Simulation summary

| Compound | System | Method | Remark | Change in the electrostatic potential step (vacuum above minus below) [mV] | Switchable 2D polarization (half the magnitude of the change in the vertical dipole per area) [pC/m] |
|---|---|---|---|---|---|
| a bilayer of GaSe-type Ga2SSe (Se-Ga-Ga-S from the bottom) on GaS sliding from AbbA BaaB to AbbA CbbC stacking | sites lettered from the bottom, anions in capitals, strained to a common lattice | HSE06-D3(BJ) on r²SCAN+rVV10 geometries | not checked against measurements | -4.7 | 0.021 |
| bilayer of GaSe-type Ga2SSe (Se-Ga-Ga-S from the bottom) on ZrS2 sliding from AbC AccA to AbC BaaB stacking | sites lettered from the bottom, anions in capitals, strained to a common lattice | HSE06-D3(BJ) on r²SCAN+rVV10 geometries | not checked against measurements | -53.1 | 0.235 |
| bilayer of GaSe-type Ga2SeTe (Te-Ga-Ga-Se from the bottom) on ZrSe2 sliding from AbC AccA to AbC BaaB stacking | sites lettered from the bottom, anions in capitals, strained to a common lattice | rev-vdW-DF2 | not checked against measurements; rough, as the gap is nearly or fully closed | -21.0 | 0.093 |
| bilayer of α-In2Se3-type Al2Se3 (fourfold side down) sliding from AbBcA BaAcB to AbBcA CbBaC stacking | sites lettered from the bottom, anions in capitals | HSE06-D3(BJ) on r²SCAN+rVV10 geometries | not checked against measurements | -7.7 | 0.034 |
| PtSSe (Se-Pt-S from the bottom) on PtSe₂ bilayer as its top layer slides from the AbC AcB into the AbC BaC stacking | sites lettered from the bottom, anions in capitals, strained to a common lattice | HSE06-D3(BJ) on r²SCAN+rVV10 geometries | not checked against measurements | -163.7 | 0.725 |